Computed values

Crystal	Space group	Case	Method	Remark	Energy relative to the P3m1 ordering with 17% unlike pairs [meV/atom]
YSc3Al2N6	P3m1	P3m1 order with 25% unlike pairs	r²SCAN	-	1.559
ordered InSe0.75S0.25	P-6m2	-	LDA	doubtful: it includes the strain energy of another functional's geometry	0.012
GaAl2N3	P3m1	33% unlike-species pairs, P3m1 ordering	PBE+D3(BJ)	doubtful: it includes the strain energy of another functional's geometry	0.894
ordered Ga0.5Al0.5N	P3m1	50% unlike-species pairs, P3m1 ordering	PET-OMAD-S+D3(BJ) (machine-learned potential)	-	0.102